Computed values

- SnPtS2Se2 (No. 156), N_{S} (next to 3 Pt), 1-in-8 replacement: HSE total spin moment ms of the cell 1 μ_B, highest spin moment of any atom 0.620 μ_B
- Mg3Zn2O5 (C2/m), (100) surface, 13.0 Å film: SevenNet-l3i5 (machine-learned potential) specific surface energy 2.15 J/m2
- (100)-oriented FeTeS surface (No. 31), 3.6 Å thick: LDA+U (remark: doubtful) EA 4.80 eV
- ordered Ga0.5Al0.5P (No. 8): r²SCAN (remark: doubtful: it includes the strain energy of another functional's geometry) formation enthalpy -0.63 eV atom⁻¹
- Ta2MoSi6 (No. 21): GGA-PBE DOS near EF (about ±0.2 eV) 0.308 states/eV per atom
- Hf4PtCd (C2/m), (100) surface, 11.3 Å film: GGA-PBEsol work function 4.25 eV
- brookite (TiO2), (010)-oriented surface, 9.2 Å thick: PET-OMAD-S (machine-learned potential) specific surface energy 0.98 J/m2 [experiment: TiO2 (brookite, Pbca): mean surface energy 1 J/m² (calorimetry)]
- WRuO4 (No. 65): PW91 formation enthalpy -1.62 eV atom⁻¹
- ordered In0.25Ga0.75Se0.5S0.5 (No. 156), Pb_{Ga} (next to 1 Ga and 3 Se), 1-in-12 replacement: PBE+D3(BJ) a-axis lattice constant 3.794 angstrom, lattice parameter c 15.86 angstrom, average bond length at the dopant site (4 nearest neighbors) 2.751 angstrom, atomic volume change ΔΩ/Ω0 2.718 %
- (11-20)-oriented AuYS2 surface (No. 156), 8.8 Å thick: revPBE EA 3.44 eV
- Cu3Se2 (No. 8): GGA-PBEsol a-axis lattice constant 8.838 angstrom, b-axis lattice constant 8.838 angstrom, lattice parameter c 4.342 angstrom
- Ta2O5 (Cmmm), N substituting for O (site 2 of 3), 20% N: GGA-PBEsol (remark: doubtful: the moment doesn't fit the electron count, so bands are partly filled on this k-mesh) calculated largest energy gap near the Fermi level 0.843 eV, calculated E_LUMO − E_HOMO 0.000 eV [experiment: undoped Ta2O5 (orthorhombic): band gap 4.1 eV]
- ordered AlSb0.2P0.4As0.4 (No. 1): r²SCAN (remark: doubtful: it includes the strain energy of another functional's geometry) formation enthalpy -0.57 eV atom⁻¹
- (101)-oriented ZrGeSb surface (No. 129), 3.5 Å thick: GGA-PBEsol work function 4.19 eV
- Hf2Au (I4/mmm), (001) surface, 17.3 Å film: DFT-LDA calculated energy gap 0.00 eV
- (100)-oriented Ga2InPAs2 surface (No. 119), 4.0 Å thick: GGA-PBEsol calculated energy gap 1.15 eV
- B2 RuTi (Pm-3m), (110) surface, 8.7 Å film: r2SCAN+rVV10 work function 4.71 eV
- ilmenite NaSbO3 (R-3), (10-11) surface, 9.0 Å film: PBE+D3(BJ) (remark: doubtful: it includes the strain energy of another functional's geometry) specific surface energy 1.15 J/m2
- ordered W0.75Mo0.25Si2 (No. 47), Al_{Si} (next to 5 Si and 5 W), 1-in-16 replacement: GGA-PBE DOS near EF (about ±0.4 eV) 0.179 states/eV per atom
- BaPbO3 (No. 74): GGA-PBEsol calculated largest energy gap near the Fermi level 0.264 eV, calculated E_LUMO − E_HOMO 0.264 eV
- monoclinic CsH2PO4 (No. 11), neutral V_{Cs}, 32-site supercell: PBE+D3(BJ) total spin moment ms of the cell 1 μ_B, highest spin moment of any atom 0.071 μ_B
- (110)-oriented WNi4 surface (No. 87), 8.0 Å thick: vdW-DF work function 4.05 eV
- (11-20)-oriented LaRu3SiSb surface (No. 187), 11.5 Å thick: GGA-PBE DOS near EF (about ±0.2 eV) 0.824 states/eV per atom
- Ti5Al2C3 (R-3m), neutral O interstitial, 40-atom cell, from the pure elements: r²SCAN (remark: doubtful: it includes the strain energy of another functional's geometry) E_f -3.85 eV